DFT results

## Pb5SrTe6 [P-31m]
vdW-DF3-opt1 results
remark: doubtful: it includes the strain energy of another functional's geometry
E_mix (ref. SrTe and PbTe, both P63/mmc): 1.199 meV per atom